Calculated properties

Q: What does G0W0@ωB97X-D3(BJ)//ωB97X-D3(BJ) give for gaseous i-C3F7CN (name: heptafluoroisobutyronitrile) (remark: not checked against measurements)?
A: The binding energy of occupied level 17, counted from the highest, with levels of like energy grouped is 27.8 eV, the binding energy of occupied level 18, counted from the highest, with levels of like energy grouped is 29.7 eV and the binding energy of occupied level 19, counted from the highest, with levels of like energy grouped is 39.5 eV.